Calculated properties

formula & case & theory & remark & mean hop length along the easiest spanning path [Å] \\
\hline
an extra C atom in amorphous Ru70Ta30 & mean over cells & r2SCAN on a learned potential's geometries & a learned potential made the glass & 1.4 \\